Calculated properties

According to ωB97M-V//ωB97X-D3(BJ), an intermediate formed when RuCl2(CO)3 undergoes gas-phase ligand exchange with BH3 to yield RuHCl(CO)3 and BH2Cl (singlet, with both the old and the new bonds) (remark: not checked against measurements) has a ΔH_298 with respect to the isolated reactants of -177.0 kJ/mol.
According to r²SCAN+rVV10, the etch step (*Si)SiHCl2 + H2O(g) → *SiH + SiHCl2(OH)(g) (H2O breaking the last Si-Si back bond) on Si(111) with a monolayer of H (one on each outermost Si atom) (1.15 nm² cell) has a μ_⊥(TS) − μ_⊥(initial surface) per cell, positive toward the vacuum of 0.26 e Å, a Hirshfeld partial charge on the reacting oxygen in the transition state of -0.13 e, a Hirshfeld partial charge on the reacting hydrogen in the transition state of 0.09 e and a change in outward dipole moment per cell after the reaction step and removal of any gaseous product, relative to the surface before the step of 0.16 e Å.